Relaxed structures from a DFT study of Sc on Si's site at the C core of the basal 30° Shockley partial in SiC (P63mc)

They can include metastable forms and reference structures, such as a clean host or a free molecule. Learned potentials proposed many of the starting structures, and made any amorphous part.

The defect in the dipole's cell (C448ScSi447, net moment 1 μB), relaxed in r2SCAN:
896
Lattice="19.1785 -20.1684 -0.681 18.2296 20.1684 0.7312 0 0 12.3107" pbc="T T T"
C 19.054 -2.833 0.149
Si 20.82 -2.199 0.127
C 15.401 -0.328 0.072
C 17.268 -17.956 0.197
Si 20.836 -17.334 0.204
C 20.898 -5.353 0.238
Si 19.107 -4.729 0.222
C 24.432 -2.799 0.182
Si 15.496 -2.218 0.176
Si 26.209 -2.136 0.196
C 15.552 -15.434 0.287
C 20.888 -15.442 0.256
Si 19.114 -14.81 0.264
C 19.141 -12.913 0.292
C 24.5 -12.922 0.322
Si 15.586 -12.289 0.324
Si 20.927 -12.29 0.295
C 15.593 -10.404 0.322
C 20.933 -10.398 0.304
Si 17.37 -9.773 0.3
Si 22.715 -9.762 0.326
C 12.032 -7.892 0.347
C 17.363 -7.879 0.28
C 22.707 -7.86 0.318
Si 15.584 -7.262 0.291
Si 20.92 -7.244 0.282
C 15.564 -5.375 0.261
Si 13.785 -4.757 0.296
Si 24.474 -4.696 0.277
C 13.742 -2.86 0.251
Si 10.25 -2.388 0.279
C 13.806 -12.904 0.362
C 10.257 -10.391 0.422
C 26.288 -10.4 0.39
Si 12.037 -9.776 0.37
Si 10.25 -7.287 0.408
Si 26.285 -7.21 0.395
C 10.246 -5.408 0.407
C 26.28 -5.298 0.36
Si 28.071 -9.765 0.457
C 28.066 -7.853 0.481
Si 8.471 -4.778 0.496
Si 29.894 -4.697 0.546
C 8.472 -2.872 0.538
C 31.672 -5.349 0.6
C 29.939 -2.8 0.605
C 3.213 -2.847 0.671
Si 4.992 -2.224 0.656
Si 31.752 -2.191 0.693
Sc 8.806 0.101 0.725
C 5.072 -0.333 0.763
C 31.878 -0.296 0.84
Si 3.324 0.31 0.786
Si 35.418 0.322 0.843
Si 30.141 0.345 0.912
C 3.426 2.201 0.888
C 30.201 2.243 1.026
Si 7.075 2.788 0.982
Si 33.739 2.845 0.964
C 7.084 4.697 1.016
Si 5.304 5.342 0.977
Si 7.111 7.864 1.05
C 8.88 2.245 1.087
Si 28.48 2.972 1.141
Si 10.696 5.308 1.142
Si 32.017 5.374 1.069
C 10.691 7.221 1.135
C 28.49 4.828 1.162
Si 26.71 5.42 1.239
C 26.708 7.298 1.229
Si 12.473 7.858 1.212
Si 28.488 7.903 1.169
C 12.465 9.758 1.221
Si 24.925 10.398 1.225
C 24.927 12.279 1.219
C 24.999 2.253 1.313
C 12.497 4.689 1.264
C 23.183 4.753 1.32
Si 16.078 5.352 1.328
Si 21.405 5.373 1.341
C 16.053 7.248 1.286
C 21.384 7.265 1.309
Si 17.828 7.877 1.305
Si 23.154 7.896 1.283
C 17.818 9.766 1.294
C 23.149 9.776 1.264
Si 14.249 10.392 1.265
Si 19.596 10.399 1.293
C 14.253 12.293 1.285
C 19.602 12.292 1.3
Si 12.472 12.925 1.252
Si 17.826 12.916 1.31
Si 23.154 12.904 1.269
C 17.85 14.805 1.342
C 23.168 14.783 1.302
Si 16.079 15.439 1.342
Si 21.405 15.43 1.34
Si 25.074 0.353 1.435
C 14.343 2.193 1.418
C 19.709 2.216 1.424
Si 12.526 2.794 1.362
Si 17.921 2.839 1.423
Si 23.225 2.865 1.369
C 17.867 4.727 1.357
C 16.129 17.334 1.404
Si 17.919 17.964 1.422
C 23.344 -0.297 1.523
Si 19.81 0.321 1.529
C 17.997 19.859 1.502
C 18.062 -0.321 1.566
Si 14.454 0.304 1.583
C 19.928 -17.958 1.729
Si 18.165 -17.328 1.744
C 16.395 -2.845 1.717
C 21.731 -2.822 1.689
Si 18.153 -2.21 1.675
Si 23.502 -2.181 1.686
C 12.646 -0.347 1.659
C 18.214 -15.438 1.797
Si 16.446 -14.805 1.825
Si 21.791 -14.813 1.805
C 21.817 -12.914 1.833
Si 18.252 -12.29 1.835
C 18.261 -10.401 1.838
Si 20.04 -9.768 1.839
C 14.695 -7.88 1.839
C 20.031 -7.871 1.823
Si 18.249 -7.253 1.812
C 18.227 -5.364 1.773
C 23.582 -5.334 1.818
Si 16.444 -4.739 1.781
Si 21.783 -4.718 1.771
C 27.206 -2.72 1.816
Si 12.828 -2.231 1.78
C 16.471 -12.913 1.854
Si 12.924 -12.276 1.911
Si 23.606 -12.291 1.857
C 12.928 -10.398 1.901
C 23.61 -10.394 1.873
Si 14.703 -9.772 1.862
Si 25.394 -9.758 1.919
C 25.388 -7.846 1.923
Si 12.913 -7.268 1.874
Si 23.598 -7.23 1.862
C 12.894 -5.377 1.852
Si 11.113 -4.763 1.93
Si 27.191 -4.653 1.905
C 11.062 -2.822 1.916
Si 9.364 -9.776 1.969
C 9.361 -7.898 1.953
Si 7.587 -7.277 2.017
Si 28.965 -7.221 2.038
C 7.594 -5.398 2.041
C 28.975 -5.316 2.054
Si 5.826 -4.756 2.107
Si 29.051 -2.158 2.145
Si 32.58 -4.721 2.163
C 5.851 -2.87 2.173
C 32.63 -2.824 2.231
Si 7.617 -2.251 2.168
Si 2.342 -2.208 2.223
Si 34.429 -2.2 2.271
C 2.412 -0.313 2.304
Si 0.662 0.319 2.323
Si 5.97 0.291 2.333
Si 27.635 0.551 2.347
C 7.66 -0.409 2.408
C 34.518 -0.305 2.37
Si 32.76 0.33 2.405
Si 4.339 2.825 2.447
C 29.273 -0.292 2.456
C 6.112 2.182 2.474
C 32.844 2.22 2.498
C 4.39 4.719 2.5
Si 31.092 2.862 2.567
C 31.125 4.751 2.614
Si 8.002 5.321 2.577
C 8.007 7.232 2.596
C 27.62 2.37 2.704
Si 9.774 2.777 2.655
C 9.802 4.687 2.667
Si 29.37 5.418 2.693
C 29.377 7.296 2.7
Si 9.793 7.856 2.665
C 9.788 9.761 2.686
Si 25.852 2.918 2.823
C 25.828 4.791 2.796
Si 13.396 5.334 2.805
Si 24.055 5.397 2.843
C 13.376 7.236 2.766
C 24.043 7.282 2.819
Si 15.155 7.869 2.813
Si 20.493 7.884 2.845
Si 25.818 7.903 2.775
C 15.144 9.761 2.81
C 20.485 9.77 2.83
C 25.815 9.777 2.755
Si 11.57 10.397 2.75
Si 16.925 10.396 2.831
Si 22.261 10.401 2.809
C 11.569 12.304 2.776
C 16.931 12.292 2.845
C 22.265 12.288 2.811
Si 15.152 12.917 2.834
Si 20.493 12.914 2.84
C 11.608 2.151 2.902
C 22.358 2.23 2.927
Si 15.243 2.827 2.947
Si 20.579 2.848 2.949
C 15.192 4.716 2.868
C 20.528 4.736 2.891
Si 18.747 5.362 2.888
C 18.721 7.256 2.85
C 15.177 14.809 2.866
C 20.513 14.8 2.873
Si 18.746 15.436 2.891
C 26.055 -0.246 2.988
Si 22.449 0.336 3.042
C 17.04 2.207 2.97
C 18.79 17.33 2.951
C 15.401 -0.333 3.113
C 20.702 -0.311 3.086
Si 17.151 0.312 3.077
C 19.052 -2.834 3.229
Si 15.492 -2.222 3.241
Si 20.817 -2.199 3.207
C 17.267 -17.956 3.274
Si 20.83 -17.329 3.282
C 20.884 -15.439 3.334
Si 19.112 -14.808 3.342
C 15.563 -5.375 3.334
C 20.897 -5.353 3.317
Si 19.107 -4.729 3.301
C 13.741 -2.865 3.307
C 24.449 -2.786 3.259
Si 26.237 -2.117 3.279
Si 11.781 0.271 3.28
C 15.552 -15.433 3.364
C 13.807 -12.904 3.439
C 19.14 -12.912 3.37
C 24.499 -12.92 3.399
Si 15.586 -12.289 3.399
Si 20.925 -12.289 3.373
C 15.593 -10.404 3.396
C 20.932 -10.397 3.382
Si 12.037 -9.776 3.446
Si 17.37 -9.773 3.377
Si 22.715 -9.763 3.405
C 12.034 -7.894 3.424
C 17.363 -7.879 3.356
C 22.706 -7.861 3.397
Si 15.584 -7.262 3.369
Si 20.919 -7.244 3.361
C 26.283 -5.298 3.436
Si 13.784 -4.758 3.369
Si 24.48 -4.689 3.354
C 10.257 -10.39 3.5
C 26.288 -10.399 3.469
Si 28.071 -9.764 3.535
Si 10.253 -7.29 3.476
Si 26.285 -7.21 3.472
C 10.248 -5.419 3.477
C 28.067 -7.852 3.558
Si 8.474 -4.796 3.583
Si 29.893 -4.698 3.629
Si 10.217 -2.313 3.582
C 31.671 -5.349 3.678
C 8.473 -2.93 3.655
C 3.208 -2.847 3.747
C 29.935 -2.802 3.695
Si 4.98 -2.216 3.733
Si 31.747 -2.186 3.778
C 5.029 -0.323 3.837
C 31.858 -0.292 3.936
Si 3.299 0.317 3.861
Si 8.556 0.274 3.895
Si 35.419 0.322 3.921
Si 30.101 0.353 4.007
C 3.417 2.207 3.964
Si 7.03 2.809 4.047
Si 33.738 2.846 4.041
C 10.202 -0.5 4.141
C 8.81 2.153 4.122
C 30.204 2.241 4.11
C 7.08 4.702 4.092
Si 5.298 5.346 4.054
Si 32.018 5.374 4.146
Si 7.111 7.865 4.128
Si 28.474 2.928 4.228
C 28.486 4.803 4.243
Si 10.704 5.319 4.219
C 10.695 7.229 4.217
Si 28.487 7.905 4.247
C 12.506 4.697 4.338
Si 26.712 5.415 4.317
C 26.71 7.294 4.307
Si 12.475 7.861 4.291
C 12.467 9.76 4.299
C 23.149 9.776 4.342
Si 14.249 10.394 4.343
Si 24.925 10.399 4.301
C 24.927 12.281 4.294
Si 12.472 12.925 4.33
Si 23.155 12.907 4.345
C 24.999 2.262 4.388
Si 12.54 2.805 4.427
Si 23.226 2.866 4.444
C 17.866 4.726 4.435
C 23.183 4.754 4.397
Si 16.078 5.351 4.406
Si 21.405 5.374 4.417
C 16.053 7.247 4.364
C 21.384 7.265 4.386
Si 17.828 7.877 4.383
Si 23.154 7.896 4.36
C 17.818 9.766 4.371
Si 19.596 10.399 4.371
C 14.253 12.294 4.363
C 19.602 12.292 4.379
Si 17.826 12.916 4.389
C 17.85 14.805 4.421
C 23.168 14.788 4.376
Si 16.079 15.439 4.42
Si 21.404 15.43 4.416
Si 25.114 0.37 4.495
C 14.361 2.194 4.491
C 19.707 2.216 4.502
Si 17.919 2.837 4.5
C 16.129 17.334 4.482
Si 17.918 17.964 4.501
C 18.045 -0.32 4.642
C 23.365 -0.288 4.583
Si 14.537 0.301 4.646
Si 19.801 0.32 4.606
C 17.998 19.86 4.582
C 12.845 -0.365 4.721
C 19.928 -17.958 4.808
Si 18.164 -17.328 4.823
Si 21.786 -4.716 4.848
C 16.386 -2.843 4.793
C 21.736 -2.82 4.764
Si 18.146 -2.209 4.752
Si 23.507 -2.173 4.758
C 18.214 -15.438 4.876
Si 16.446 -14.805 4.904
Si 21.788 -14.81 4.884
C 16.47 -12.911 4.932
C 21.817 -12.912 4.911
Si 18.252 -12.29 4.913
Si 23.606 -12.293 4.936
C 18.26 -10.401 4.916
Si 14.708 -9.779 4.94
Si 20.039 -9.768 4.917
C 14.706 -7.894 4.917
C 20.03 -7.872 4.901
Si 18.248 -7.253 4.89
Si 23.599 -7.23 4.938
C 12.929 -5.42 4.929
C 18.224 -5.364 4.85
C 23.583 -5.334 4.892
Si 16.439 -4.739 4.859
C 27.197 -2.73 4.897
Si 12.874 -2.26 4.857
Si 12.925 -12.276 4.988
C 12.929 -10.398 4.978
C 23.61 -10.395 4.952
Si 9.365 -9.774 5.047
Si 25.394 -9.758 4.997
C 9.364 -7.894 5.03
C 25.388 -7.845 5.001
Si 12.931 -7.289 4.951
Si 11.155 -4.84 5.001
Si 27.188 -4.657 4.983
C 11.168 -3.009 4.991
Si 7.585 -7.282 5.096
Si 28.965 -7.223 5.116
C 7.587 -5.411 5.121
C 28.973 -5.32 5.132
Si 5.825 -4.756 5.184
Si 32.581 -4.722 5.24
C 5.839 -2.869 5.248
Si 7.597 -2.247 5.207
Si 29.022 -2.147 5.224
C 32.634 -2.827 5.307
Si 2.344 -2.208 5.303
Si 34.431 -2.2 5.347
C 7.605 -0.356 5.351
C 2.416 -0.313 5.392
C 34.524 -0.305 5.446
Si 0.662 0.319 5.407
Si 5.914 0.304 5.395
C 29.161 -0.261 5.517
Si 32.772 0.331 5.474
C 6.096 2.19 5.549
Si 4.329 2.833 5.526
C 32.847 2.222 5.576
Si 31.096 2.864 5.641
C 4.386 4.723 5.577
Si 9.797 2.748 5.707
C 9.801 4.661 5.721
C 31.126 4.752 5.691
Si 8.004 5.314 5.651
C 8.01 7.226 5.673
Si 9.794 7.856 5.743
C 27.591 2.373 5.777
Si 29.372 5.42 5.762
C 13.377 7.234 5.845
C 29.378 7.296 5.774
C 9.787 9.761 5.765
C 25.816 9.778 5.832
Si 11.57 10.396 5.828
C 10.245 -0.516 5.898
Si 25.838 2.929 5.898
C 15.193 4.715 5.948
C 25.822 4.798 5.875
Si 13.397 5.332 5.885
Si 24.051 5.4 5.92
C 18.722 7.256 5.927
C 24.042 7.284 5.897
Si 15.155 7.868 5.892
Si 20.494 7.884 5.923
Si 25.817 7.903 5.851
C 15.144 9.761 5.887
C 20.485 9.77 5.907
Si 16.925 10.395 5.908
Si 22.261 10.401 5.886
C 11.569 12.303 5.854
C 16.931 12.291 5.922
C 22.266 12.29 5.888
Si 15.152 12.916 5.911
Si 20.493 12.915 5.918
C 15.177 14.808 5.943
C 25.948 -0.284 6.045
C 11.642 2.157 5.955
C 22.362 2.23 6.004
Si 15.242 2.826 6.025
Si 20.581 2.848 6.025
C 20.53 4.736 5.968
Si 18.748 5.362 5.965
C 20.514 14.801 5.951
Si 18.746 15.437 5.97
C 18.791 17.33 6.03
Si 22.46 0.336 6.109
Si 27.59 0.555 6.141
C 17.041 2.207 6.052
C 15.404 -0.331 6.219
C 20.711 -0.311 6.158
Si 11.874 0.267 6.177
Si 17.153 0.313 6.173
C 19.055 -2.834 6.302
C 24.432 -2.799 6.338
Si 15.498 -2.22 6.329
Si 20.82 -2.199 6.281
C 17.267 -17.956 6.353
Si 20.833 -17.333 6.362
C 15.551 -15.434 6.443
C 20.887 -15.442 6.412
Si 19.113 -14.809 6.42
C 19.141 -12.913 6.448
C 17.364 -7.88 6.435
Si 15.585 -7.263 6.446
Si 20.92 -7.244 6.438
C 15.566 -5.378 6.415
C 20.898 -5.353 6.393
Si 13.787 -4.76 6.449
Si 19.108 -4.729 6.377
Si 24.474 -4.695 6.432
C 13.75 -2.867 6.403
Si 26.209 -2.136 6.351
C 13.806 -12.904 6.517
C 24.503 -12.927 6.477
Si 15.585 -12.289 6.479
Si 20.926 -12.29 6.451
C 15.593 -10.405 6.477
C 20.933 -10.398 6.46
C 26.288 -10.402 6.546
Si 12.037 -9.778 6.525
Si 17.371 -9.773 6.456
Si 22.715 -9.763 6.483
C 12.034 -7.896 6.502
C 22.707 -7.861 6.474
C 26.28 -5.298 6.515
Si 10.249 -2.325 6.467
C 10.257 -10.393 6.577
Si 28.07 -9.765 6.613
C 28.066 -7.853 6.637
Si 10.253 -7.293 6.561
Si 26.285 -7.21 6.551
C 10.25 -5.422 6.558
Si 8.478 -4.791 6.644
Si 29.894 -4.697 6.701
C 8.489 -2.915 6.687
C 31.672 -5.349 6.755
C 3.214 -2.845 6.828
C 29.938 -2.8 6.761
Si 4.992 -2.221 6.814
Si 31.752 -2.191 6.848
Si 8.668 0.249 6.769
C 5.064 -0.329 6.927
Si 3.316 0.312 6.949
C 31.878 -0.296 6.995
Si 35.414 0.322 7
C 3.422 2.202 7.045
Si 30.141 0.345 7.067
Si 7.051 2.785 7.115
Si 33.738 2.846 7.12
Si 5.304 5.337 7.131
C 8.855 2.116 7.17
C 30.201 2.243 7.181
C 7.092 4.684 7.167
Si 32.017 5.374 7.225
Si 7.113 7.861 7.206
Si 28.48 2.972 7.297
C 28.49 4.828 7.317
Si 10.699 5.299 7.292
C 10.692 7.215 7.291
Si 28.488 7.903 7.324
C 12.502 4.688 7.417
Si 26.71 5.42 7.394
C 16.054 7.248 7.441
C 26.708 7.297 7.384
Si 12.473 7.856 7.368
Si 23.153 7.895 7.438
C 12.465 9.756 7.376
C 17.818 9.766 7.449
C 23.148 9.774 7.419
Si 14.249 10.392 7.42
Si 19.596 10.399 7.448
Si 24.925 10.396 7.379
C 14.252 12.292 7.44
C 24.926 12.276 7.373
Si 12.472 12.925 7.407
Si 23.156 12.907 7.423
C 24.999 2.253 7.469
Si 12.532 2.791 7.503
Si 23.225 2.865 7.524
C 17.868 4.727 7.512
C 23.183 4.753 7.475
Si 16.08 5.352 7.483
Si 21.405 5.373 7.496
C 21.384 7.264 7.464
Si 17.829 7.877 7.46
C 19.602 12.292 7.456
Si 17.826 12.915 7.466
C 17.849 14.804 7.498
C 23.171 14.79 7.456
Si 16.078 15.439 7.498
Si 21.406 15.431 7.495
Si 25.074 0.353 7.59
C 14.35 2.191 7.571
C 19.71 2.216 7.579
Si 17.923 2.839 7.577
C 16.127 17.334 7.56
Si 17.916 17.964 7.579
C 18.067 -0.322 7.716
C 23.343 -0.297 7.678
Si 14.472 0.299 7.73
Si 19.813 0.321 7.682
C 17.991 19.859 7.662
C 21.731 -2.822 7.844
Si 18.156 -2.21 7.829
Si 23.502 -2.181 7.841
C 12.692 -0.358 7.804
C 19.929 -17.959 7.886
Si 18.166 -17.329 7.901
C 18.228 -5.365 7.928
Si 16.446 -4.741 7.935
Si 21.783 -4.718 7.927
C 16.4 -2.848 7.869
Si 12.841 -2.242 7.93
C 18.215 -15.439 7.953
Si 16.447 -14.806 7.981
Si 21.795 -14.817 7.961
C 16.471 -12.913 8.009
C 21.82 -12.917 7.988
Si 18.253 -12.291 7.991
Si 23.608 -12.296 8.013
C 18.261 -10.402 7.994
C 23.61 -10.397 8.029
Si 14.704 -9.775 8.018
Si 20.04 -9.769 7.995
C 14.698 -7.884 7.995
C 20.032 -7.872 7.978
Si 12.917 -7.274 8.028
Si 18.25 -7.254 7.967
Si 23.598 -7.23 8.017
C 12.902 -5.388 8.006
C 23.582 -5.334 7.973
C 27.206 -2.72 7.971
Si 12.924 -12.277 8.066
C 12.929 -10.4 8.056
Si 9.364 -9.779 8.124
Si 25.394 -9.759 8.075
C 9.361 -7.904 8.107
C 25.388 -7.847 8.078
Si 11.122 -4.777 8.073
Si 27.191 -4.653 8.06
C 11.085 -2.858 8.059
Si 7.587 -7.283 8.171
Si 28.965 -7.222 8.193
C 7.596 -5.411 8.192
C 28.975 -5.316 8.209
Si 5.836 -4.753 8.26
Si 32.58 -4.721 8.319
C 5.874 -2.86 8.323
Si 7.664 -2.265 8.266
Si 29.051 -2.158 8.301
C 7.834 -0.375 8.35
C 32.629 -2.824 8.387
Si 2.342 -2.208 8.378
Si 34.428 -2.2 8.427
C 2.41 -0.314 8.462
C 34.516 -0.305 8.527
Si 0.66 0.319 8.481
Si 6.025 0.281 8.454
Si 27.635 0.551 8.502
C 29.273 -0.292 8.612
Si 32.759 0.33 8.561
C 6.131 2.169 8.622
Si 4.347 2.816 8.602
C 32.843 2.22 8.654
Si 31.092 2.862 8.723
C 4.397 4.71 8.655
Si 8.004 5.306 8.731
Si 9.788 2.722 8.798
C 9.796 4.643 8.798
C 31.125 4.751 8.77
Si 29.37 5.418 8.848
C 8.01 7.221 8.751
Si 9.793 7.852 8.818
C 9.787 9.758 8.841
C 27.62 2.37 8.86
C 13.377 7.233 8.921
C 29.377 7.295 8.856
Si 25.817 7.902 8.93
C 25.814 9.775 8.911
Si 11.569 10.395 8.906
C 11.569 12.302 8.931
C 11.624 2.135 9.042
Si 25.852 2.918 8.978
C 15.195 4.716 9.022
C 20.528 4.736 9.047
C 25.828 4.791 8.951
Si 13.398 5.332 8.958
Si 18.747 5.362 9.044
Si 24.055 5.397 8.998
C 18.721 7.256 9.006
C 24.043 7.281 8.974
Si 15.155 7.868 8.969
Si 20.494 7.884 9.001
C 15.144 9.76 8.965
C 20.485 9.77 8.985
Si 16.925 10.395 8.986
Si 22.261 10.401 8.963
C 16.931 12.291 9
C 22.266 12.288 8.965
Si 15.151 12.916 8.989
Si 20.493 12.914 8.995
C 15.176 14.808 9.021
C 20.513 14.8 9.028
Si 18.746 15.436 9.047
C 26.054 -0.246 9.144
C 17.045 2.207 9.125
C 22.358 2.23 9.083
Si 15.247 2.828 9.098
Si 20.58 2.848 9.104
C 18.79 17.329 9.106
C 20.702 -0.311 9.242
Si 17.164 0.312 9.23
Si 22.448 0.336 9.198
C 15.423 -0.335 9.263
C 17.268 -17.956 9.43
Si 20.839 -17.334 9.438
C 19.052 -2.834 9.385
C 24.448 -2.786 9.414
Si 15.503 -2.223 9.393
Si 20.817 -2.199 9.362
Si 26.236 -2.117 9.435
Si 11.838 0.255 9.377
C 15.552 -15.434 9.519
C 20.889 -15.443 9.489
Si 19.115 -14.81 9.497
C 19.142 -12.914 9.525
Si 20.927 -12.292 9.528
C 20.933 -10.399 9.537
Si 17.371 -9.774 9.533
C 17.364 -7.881 9.511
Si 15.586 -7.264 9.524
Si 20.919 -7.245 9.516
C 15.568 -5.379 9.49
C 20.897 -5.353 9.473
Si 13.79 -4.764 9.521
Si 19.107 -4.729 9.456
Si 24.48 -4.689 9.509
C 13.755 -2.872 9.459
C 13.807 -12.904 9.595
C 24.502 -12.927 9.555
Si 15.586 -12.29 9.555
C 15.594 -10.405 9.552
C 26.288 -10.402 9.623
Si 12.038 -9.779 9.601
Si 22.715 -9.764 9.56
C 12.036 -7.898 9.579
C 22.706 -7.862 9.552
Si 10.254 -7.299 9.629
Si 26.285 -7.21 9.627
C 10.252 -5.43 9.627
C 26.282 -5.298 9.591
C 10.257 -10.391 9.656
Si 28.071 -9.766 9.689
C 28.067 -7.853 9.713
Si 8.477 -4.807 9.727
Si 10.239 -2.362 9.675
C 31.671 -5.349 9.834
Si 29.893 -4.698 9.784
C 8.485 -2.944 9.782
C 3.215 -2.847 9.897
C 29.934 -2.802 9.851
Si 4.993 -2.222 9.881
Si 31.746 -2.186 9.933
C 5.069 -0.329 9.962
Si 8.609 0.228 9.992
Si 3.324 0.311 10.002
C 31.857 -0.292 10.092
Si 35.419 0.321 10.077
C 3.431 2.2 10.12
C 10.289 -0.552 10.195
Si 30.101 0.353 10.162
Si 7.05 2.786 10.205
Si 33.739 2.846 10.197
C 7.09 4.685 10.247
Si 5.305 5.336 10.211
C 8.834 2.113 10.274
C 30.204 2.241 10.266
Si 32.018 5.374 10.302
Si 7.113 7.86 10.283
Si 28.474 2.928 10.384
C 28.486 4.803 10.399
Si 10.701 5.303 10.364
C 10.693 7.217 10.364
Si 12.474 7.856 10.444
Si 28.487 7.905 10.403
C 24.999 2.262 10.543
C 12.506 4.69 10.488
Si 26.712 5.415 10.472
C 16.052 7.246 10.519
C 21.384 7.265 10.541
C 26.709 7.294 10.462
Si 17.828 7.877 10.538
Si 23.154 7.896 10.515
C 12.465 9.756 10.454
C 17.817 9.765 10.527
C 23.149 9.776 10.497
Si 14.249 10.392 10.498
Si 19.596 10.399 10.526
Si 24.926 10.398 10.457
C 14.252 12.292 10.518
C 19.602 12.291 10.534
C 24.929 12.281 10.452
Si 12.471 12.925 10.485
Si 17.826 12.915 10.544
Si 23.156 12.906 10.498
C 23.17 14.786 10.527
C 14.367 2.196 10.643
Si 12.544 2.8 10.573
Si 23.225 2.866 10.599
C 17.866 4.726 10.591
C 23.182 4.754 10.552
Si 16.078 5.35 10.561
Si 21.405 5.373 10.573
C 17.85 14.804 10.576
Si 16.079 15.439 10.575
Si 21.406 15.43 10.569
C 16.129 17.334 10.637
C 23.364 -0.288 10.739
Si 25.114 0.37 10.651
C 19.707 2.216 10.658
Si 17.919 2.837 10.656
Si 17.919 17.964 10.656
C 17.998 19.859 10.738
C 12.89 -0.364 10.846
C 18.047 -0.319 10.802
Si 14.571 0.306 10.792
Si 19.802 0.321 10.764
C 21.735 -2.82 10.92
Si 18.148 -2.208 10.909
Si 23.507 -2.173 10.914
C 19.933 -17.961 10.962
Si 18.167 -17.33 10.978
C 18.216 -15.44 11.03
Si 21.794 -14.816 11.039
Si 18.248 -7.253 11.045
C 18.224 -5.364 11.006
C 23.583 -5.334 11.048
Si 16.44 -4.738 11.015
Si 21.786 -4.716 11.003
C 16.386 -2.842 10.951
Si 12.892 -2.263 11
Si 16.447 -14.806 11.059
C 16.471 -12.912 11.087
C 21.819 -12.916 11.066
Si 12.925 -12.276 11.144
Si 18.253 -12.291 11.069
Si 23.607 -12.294 11.091
C 12.929 -10.397 11.135
C 18.26 -10.402 11.072
C 23.61 -10.396 11.106
Si 14.709 -9.78 11.096
Si 20.04 -9.769 11.072
C 14.709 -7.897 11.073
C 20.03 -7.872 11.056
Si 12.935 -7.294 11.106
Si 23.599 -7.23 11.093
C 12.936 -5.426 11.084
Si 27.188 -4.657 11.138
C 11.185 -3.033 11.116
C 27.197 -2.73 11.052
Si 9.365 -9.773 11.203
Si 25.394 -9.759 11.152
C 9.364 -7.892 11.187
C 25.388 -7.846 11.155
Si 11.162 -4.864 11.15
Si 7.587 -7.279 11.253
Si 28.965 -7.224 11.271
C 7.589 -5.403 11.278
C 28.973 -5.32 11.287
Si 5.819 -4.764 11.338
Si 7.586 -2.269 11.318
Si 32.582 -4.722 11.395
C 5.831 -2.888 11.401
Si 29.022 -2.147 11.38
C 7.603 -0.439 11.352
C 32.635 -2.827 11.462
Si 2.35 -2.209 11.455
Si 34.431 -2.2 11.503
C 2.431 -0.315 11.536
Si 5.96 0.282 11.538
C 34.524 -0.306 11.601
Si 0.671 0.317 11.557
Si 32.772 0.331 11.63
C 10.44 -0.639 11.736
C 29.161 -0.262 11.672
C 6.124 2.173 11.71
C 32.847 2.221 11.731
Si 4.349 2.821 11.684
C 4.394 4.715 11.733
Si 31.096 2.864 11.796
C 31.126 4.752 11.846
Si 8.003 5.311 11.811
C 8.009 7.225 11.828
C 27.591 2.373 11.933
Si 9.793 2.754 11.895
C 9.804 4.668 11.87
Si 29.372 5.42 11.917
C 29.378 7.297 11.93
Si 9.793 7.852 11.895
C 9.787 9.759 11.918
C 25.822 4.798 12.031
Si 13.393 5.329 12.04
C 13.374 7.231 12
Si 15.154 7.867 12.047
Si 25.818 7.903 12.007
C 15.143 9.76 12.043
C 25.816 9.778 11.988
Si 11.569 10.395 11.983
Si 22.261 10.401 12.041
C 11.569 12.302 12.009
C 22.266 12.289 12.042
C 11.647 2.162 12.11
Si 25.838 2.929 12.053
C 15.191 4.716 12.104
C 20.529 4.736 12.124
Si 18.747 5.362 12.121
Si 24.051 5.4 12.076
C 18.722 7.256 12.083
C 24.042 7.284 12.052
Si 20.494 7.884 12.078
C 20.485 9.77 12.063
Si 16.925 10.395 12.064
C 16.931 12.291 12.078
Si 15.152 12.916 12.067
Si 20.494 12.915 12.073
C 15.177 14.808 12.098
C 20.515 14.801 12.105
Si 18.747 15.437 12.124
C 25.948 -0.284 12.2
C 17.039 2.208 12.208
C 22.362 2.23 12.16
Si 15.24 2.828 12.182
Si 20.581 2.848 12.181
C 18.794 17.331 12.184
C 20.71 -0.311 12.315
Si 11.93 0.291 12.298
Si 17.153 0.314 12.333
Si 22.46 0.336 12.265
Si 27.589 0.555 12.297
